Computed values

According to LDA on r²SCAN+rVV10 geometries, a substrate-free Hf0.5Zr0.5O2 film with a thickness of 8 cation layers, cut parallel to the (111) plane of the polar Pca21 crystal (polar axis c, Hf and Zr in alternate planes, with 4 × (O replaced by 2 F) on each face per 45 Å² cell) (remark: not checked against measurements) has a vacuum level at the polarization's positive face minus that at its negative face of -1.74 eV.
At the r²SCAN on r²SCAN+rVV10 geometries level, an unsupported w-ZnO(0001) film (P6_3mc, 7 cation layers) (2×2 cell, with 2 × (OH⁻ added on the positive face and H⁺ added on the negative face) per 36 Å² cell) (remark: not checked against measurements; sensitive to the arrangement of H) shows a vacuum level at the polarization's positive face minus that at its negative face of -0.41 eV.